Calculated properties

clean TiSi₂(001) with the C54 structure, reaction SiMe3(NMe2) → C5H14NSi* + H* (by C-H scission; SiMe3(NMe2) = (dimethylamino)trimethylsilane), supercell area of 1.57 nm²; r2SCAN+rVV10 (remark: not checked against measurements; other bonds change too; the slab has a lower form); final-state energy with products adsorbed, relative to reactants at infinite separation -0.45 eV